Calculated properties

At the r2SCAN level, recoil-free γ-ray resonance absorption by antimony-121 in ZrAuSb₂ (No. 38) shows an average isomer shift relative to InSb of -0.56 mm/s.
At the r2SCAN level, recoil-free γ-ray resonance absorption by antimony-121 in UCuSb₂ (No. 11) shows an average isomer shift relative to InSb of 0.37 mm/s.
At the r2SCAN+rVV10 level, recoil-free γ-ray resonance absorption by antimony-121 in PdSb₃Se₆ (No. 11) shows an average isomer shift relative to InSb of -5.17 mm/s.
At the r2SCAN+rVV10 level, recoil-free γ-ray resonance absorption by antimony-121 in protactinium diantimonide (No. 129) shows an average isomer shift relative to InSb of 0.19 mm/s.